First-principles data

Formula; Space group; Case; Functional; Remark; Result
silicon (100)-(2×1) with a single hydrogen on each dimer atom; -; "etch step (*Si)2(*SiH)GeF + HF(g) → (*Si)(*SiH)GeF2 + *SiH (HF breaking the Ge-Si back bond; Ge in place of the reacting Si atom), 1.18 nm² supercell"; RPBE//r²SCAN+rVV10; not checked against measurements; "adsorption energy before reaction (negative if bound) -0.19 eV; reaction energy (from the separated reactants to the product) 0.38 eV"
O vacancy in a stack of orthorhombic Hf0.5Zr0.5O2 between TiN(111) electrodes; -; 1.4 angstrom from the electrode's outer atomic plane at interface no. 2, bonding partners 2 Hf and 3 Ti, 6.3×10¹³ per square centimetre; LAK; "one site in one model; the oxide holds a little charge at the Fermi level; only its sign was checked against measurements"; shift of the electron barrier (positive if the effective work function rises) 0.01 eV
gas-phase reaction SnI4 + HF → SnFI3 + HI; -; -; r²SCAN-D4//PBE0-D3(BJ); "not checked against measurements; the barrier from the reactants' complex may be much higher"; activation enthalpy at 298 K (one step, from separated reactants) 68.6 kJ/mol
tetragonal Ti2CN; I4_1/amd; tungsten interstitial migration, ordered alloy; PBEsol on r²SCAN geometries; not checked against measurements; "migration barrier (along [100]) 1.25 eV; migration barrier (in all three dimensions) 1.53 eV; solution energy at the highest saddle (against bulk W) 11.57 eV; energy of the true interstitial above the lowest form, where it takes a host atom's site 0.15 eV; migration barrier as a true interstitial, never resting on a host atom's site 1.38 eV"
interstitial N at the coincidence interface of B20 CoSi(001) with TiN(001); -; Γ = 1/0.77 atoms/nm², 4:9 interface supercell, twisted by 0°, TiN lattice strained -2.4% and -2.4%; DFT-r2SCAN; "not checked against measurements; an idealized interface, with no sites tried inside the TiN; the host has moments that may be an artifact; the interface was relaxed in a higher electronic state"; free-surface segregation energy from an interstitial site in bulk CoSi (negative if bound) (solute on the TiN fracture surface) -1.63 eV
gaseous Ta(NEt2); -; name: (diethylamido)tantalum; ωB97M-V//ωB97X-D3(BJ); the singlet is spin-contaminated, so the true gap is probably about twice this; electronic energy of the singlet relative to the triplet 0.34 eV
AlAs; -; boron-on-arsenic substitution, charge -2, defect conc. 1E20 cm-3, w/o free-carrier scattering; PBEsol (partly with r²SCAN force constants) + T-matrix and Boltzmann transport; the same calculation in r2SCAN missed its lab check on dopants that give free carriers; lattice thermal conductivity at 300 K (with only the defect's mass change) 46.8 W/(m K)
dissociative electron attachment to gas-phase GaH(PH3) producing GaH⁻ and PH3; -; -; r²SCAN-D4//ωB97X-D3(BJ); not checked against measurements; thermochemical threshold energy at 0 K 0.02 eV